formula & symmetry & method & result \\
\hline
Hf4TlInC2 & P-6m2 & DFT-r2SCAN & calculated E$_{gap}$ 0.00 eV \\
monoclinic BiFeSe & P2$_{1}$/c & DFT-r2SCAN & shortest Fe–Se bond length 2.42 angstrom; shortest Bi–Fe bond length 2.80 angstrom \\